Calculated properties

Task: estimate the ωB97M-V/C-PCM//B3LYP-D4 result for aqueous Si–N bond cleavage in Si(NH2)2(OH)-N(SiH3)2 (Si3N4 cluster model) by H2O with the assistance of NH3 (associative alternative to the lowest reaction path identified, at 1 M etchant with 3 more explicit waters) (remark: this method missed its lab check; ωB97M-V's Si-N barriers are far below those from measured etch rates).
Answer: effective activation Gibbs energy at 25 °C (maximum rise above the lowest preceding minimum, reactants included) 92.4 kJ mol⁻¹

Task: estimate the r2SCAN-D4/SMD//B3LYP-D4 result for the Si-N cleavage reaction in the SiN_x wet etch by aqueous H3PO4 (model cluster SiF3-N(SiH3)2) (associative attack at 1 molar etchant, with 4 more water molecules included explicitly) (remark: this method missed its lab check; ωB97M-V's Si-N barriers are far below those from measured etch rates).
Answer: effective activation Gibbs energy at 25 °C (maximum rise above the lowest preceding minimum, reactants included) 30.3 kJ mol⁻¹ and lg(k/s⁻¹) per bond from Eyring theory at 25 °C and c(etchant) = 1 mol/L 7.5

Q: What does LC-ωPBE-D3(BJ)/SMD//B3LYP-D4 give for hydrolytic cleavage of the silicon–oxygen bond of the SiO2 model compound Si(OSiH3)F2-OSiH3 by H2O in an aqueous medium (2 additional explicit water molecules, pure water, associative mechanism) (remark: this method missed its lab check)?
A: The effective activation Gibbs energy at 25 °C (maximum rise above the lowest preceding minimum, reactants included) is 59.2 kJ mol⁻¹ and the log10 k (Eyring, per bond, k in s⁻¹, 25 °C, pure water) is 2.4.

Task: estimate the ωB97M-V/C-PCM//B3LYP-D4 result for the aqueous oxidation of the Ge-Ge bond of GeH3-GeH3 (a cluster model of germanium) by ClO⁻ (one-step oxidation, [etchant] = 1 M, 3 extra explicit H2O) (remark: this method missed its lab check; only the oxidant's O transfer was searched, and its Cl transfer may be much faster; ωB97M-V's barriers for Ge and SiGe are far above those from measured etch rates).
Answer: effective activation Gibbs energy at 25 °C (maximum rise above the lowest preceding minimum, reactants included) 122.3 kJ mol⁻¹ and lg(k/s⁻¹) per bond from Eyring theory at 25 °C and c(etchant) = 1 mol/L -8.6